[Slack's formula on r²SCAN's elastic constants] RbAlF4 [Pmmn]: Slack-model lattice thermal conductivity κ_L at 300 K = 3.6 W m⁻¹ K⁻¹